Computed values

Formula & Symmetry & Method & Lowest optical phonon at the zone centre (negative if imaginary) [cm⁻¹] \\
\hline
ordered Ga2Sn0.5Si0.5O5 & Amm2 & SevenNet-0+D3(BJ) (machine-learned potential) & 78.37 \\
monoclinic InSe & - & DFT (LDA) & 48.07 \\